Simulation summary

At the HSE06 level, Cd2Ag3CuGe2S2Te6 in P1 shows a V/N of 28.9 Å³ per atom.